{"formula": "fcc Cu(111) / 1 atomic plane of hcp Ru(0001) / fcc Cu(111) junction", "case": "listed from the bottom up, coherent, strained by up to 6.5%, close-packed rows parallel, the two leads aligned", "xc": "GGA-PBEsol", "remark": "the same calculation in r2SCAN missed its lab check; an idealized interface", "Wad of the Ru/upper Cu interface [J/m^2]": 3.93}